Simulation summary

beta-Si3N4 [P63/m], Ge on N's site, on the N site with 3 Si neighbours at a mean 1.73 Å, net spin 1 μB at charge +2 and 0 μB at charge +1
functional: DD-r2SCAN + one-dimensional multiphonon theory with HSE06 coupling
remark: one charge is never the lowest (negative U); such values missed their lab check badly, and real capture can be far faster
σ$_p$(T = 300 K) for direct multiphonon capture of a hole at a defect of charge +1: 1.1e-21 cm²

diamond cubic elemental silicon [Fd$\bar{3}$m, no. 227], interstitial Hf atom (Hf$_{i}$), net spin 3 μB at charge +1 and 2 μB at charge 0
functional: DD-r2SCAN + one-dimensional multiphonon theory with HSE06 coupling
remark: the spin is unsure; from an extrapolated curve; other routes probably dominate; such values missed their lab check badly, and real capture can be far faster
direct multiphonon electron capture cross-section at 300 K, charge state +1: 9.9e-16 cm²

monoclinic hafnium(IV) oxide, substitutional vanadium impurity at the Hf site, net spin 1 μB at charge +2 and 0 μB at charge +1
functional: DD-r2SCAN + one-dimensional multiphonon theory with HSE06 coupling
remark: the same atoms are lower as another defect; the host also self-traps holes; from an extrapolated curve; such values missed their lab check badly, and real capture can be far faster
σ$_p$(T = 300 K) for direct multiphonon capture of a hole at a defect of charge +1: 3e-18 cm²

4H-carborundum [P6$_3$mc, no. 186], substitutional B impurity at the C site (B$_{C}$), on the quasi-cubic site of C, net spin 1 μB at charge 0 and 0 μB at charge -1
functional: HISS + one-dimensional multiphonon theory with HSE06 coupling
remark: from an extrapolated curve; near or past the s-wave limit, so it only shows fast capture; such values missed their lab check badly, and real capture can be far faster
σ$_p$(T = 300 K) for direct multiphonon capture of a hole at a defect of charge -1: 2.2e-13 cm²

InGaZnO$_4$ (indium gallium zinc oxide) [P2/m, no. 10], vacancy–Hf complex (V$_{O}$–Hf$_{In}$), with its cations ordered, on the In site with 6 O neighbours at a mean 2.19 Å and the O site with 1 Ga + 3 In neighbours at a mean 2.15 Å, net spin 0 μB at charge +3 and 1 μB at charge +2
functional: r2SCAN + one-dimensional multiphonon theory with HSE06 coupling
remark: one charge is never the lowest (negative U); the pair isn't bound at some charges; from an extrapolated curve; near or past the s-wave limit, so it only shows fast capture; such values missed their lab check badly, and real capture can be far faster
direct multiphonon electron capture cross-section at 300 K, charge state +3: 4.7e-14 cm²

α-quartz SiO2 [P3221], Sc on Si's site, net spin 2 μB at charge +1 and 1 μB at charge 0, in a metastable form at charge +1
functional: HSE06 + one-dimensional multiphonon theory
remark: the same atoms are lower as another defect; the carrier changes its orbital on the way; from an extrapolated curve; such values missed their lab check badly, and real capture can be far faster
σ$_p$(T = 300 K) for direct multiphonon capture of a hole at a defect of charge 0: 4.8e-16 cm²
σ$_p$(T = 150 K) for direct multiphonon capture of a hole at a defect of charge 0: 3.7e-16 cm²
σ$_p$(T = 450 K) for direct multiphonon capture of a hole at a defect of charge 0: 6.8e-16 cm²
hole trapping coefficient at 300 K via direct multiphonon emission, trap charge state 0 prior to capture: 2.7e-09 cm³/s
activation energy of the hole capture cross section near 300 K for charge state 0: 0.02 eV

wurtzite GaN [P63mc], Fe on Ga's site, net spin 5 μB at charge 0 and 4 μB at charge -1
functional: r2SCAN + one-dimensional multiphonon theory with HSE06 coupling
remark: one charge would lose its carrier to a band; this level is far from its measurements; other routes probably dominate; such values missed their lab check badly, and real capture can be far faster
direct multiphonon electron capture cross-section at 300 K, charge state 0: 2.2e-23 cm²